Simulation summary

interstitial H at the coincidence interface of tetragonal MoSi2(110) with TiN(001), one impurity atom per 1.06 nm², near-coincidence match of 6:12 surface cells, in-plane rotation 1.7°, misfit accommodated by straining TiN 2.7% and -3.8%
functional: PBEsol
remark: not checked against measurements; an idealized interface, with no sites tried inside the TiN
energy of the solute at its most stable segregation site minus that at an interstitial site in bulk MoSi2: -1.03 eV

interstitial O at the metastable form of the coincidence interface of tetragonal MoSi2(110) with O-terminated α-quartz SiO2(0001), one impurity atom per 1.59 nm², near-coincidence match of 9:7 surface cells, in-plane rotation 19°, misfit accommodated by straining SiO2 4.4% and 4%
functional: PBEsol
remark: not checked against measurements; an idealized interface, with no sites tried inside the SiO2; the partner has distorted; the clean interface may be only metastable
energy of the solute at its most stable segregation site minus that at an interstitial site in bulk MoSi2: -4.97 eV

F sitting interstitially at the (211) twin boundary in MoSi2 (C11b structure), most stable interstitial site, solute coverage of 1 atom per 0.85 nm²
functional: r2SCAN
remark: not checked against measurements
segregation energy, E_seg, with the solute at an interstitial site in bulk MoSi2 as reference (negative for attraction): -3.06 eV

interstitial hydrogen at the coincidence interface joining the (110) face of tetragonal MoSi2 to the tantalum-terminated (0001) face of TaN in the WC structure, one impurity atom per 0.71 nm², near-coincidence match of 4:9 surface cells, in-plane rotation 0.1°, misfit accommodated by straining TaN 2.8% and 2.5%
functional: r2SCAN
remark: not checked against measurements; an idealized interface, with no sites tried inside the TaN
energy of the solute at its most stable segregation site minus that at an interstitial site in bulk MoSi2: -1.16 eV

interstitial N at the coincidence interface of tetragonal MoSi2(110) with N-terminated wurtzite AlN(000-1), one impurity atom per 0.71 nm², near-coincidence match of 4:9 surface cells, in-plane rotation 0.1°, misfit accommodated by straining AlN -2.8% and -3.1%
functional: PBEsol
remark: not checked against measurements; an idealized interface, with no sites tried inside the AlN
energy of the solute at its most stable segregation site minus that at an interstitial site in bulk MoSi2: -3.52 eV